Computed values

The band of the torsion of OH bonded to Si (the lower in wavenumber of 2 such; one mode per cell) at the reacting site after the step O-H* + SiMe3(NMe2) → O-SiMe2(NMe2)* + CH4 on amorphous SiO2 surface with 4.1 OH groups per nm² (simulation cell of 1.5 nm²) was studied in DFT (PBEsol) (remark: such values missed their lab check in r2SCAN+rVV10; one small patch, and a learned potential made the glass; the product may have lower forms), where its harmonic vibrational frequency equals 861 cm⁻¹.